Computed values

crystal, case, functional, remark, Ta 4f7/2 binding energy shift relative to the substrate peak [eV]
distorted form of the adsorbate-free c-TaN(100) surface, "surface Ta atom (bonded to 5 N, and to C of the adsorbate; 0.3 Å below the adsorbate-free surface's top heavy atom; one of 2 alike) beside intact adsorbed Mo(CO)6, coverage 0.65 per nm²", PBEsol ΔSCF on r2SCAN+rVV10 geometries, "its lab check passed, but had no case like this; the thin slab distorts; the surface is metastable, as it has a lower form; the slab is probably too thin, so it may be 0.4 eV off", -0.55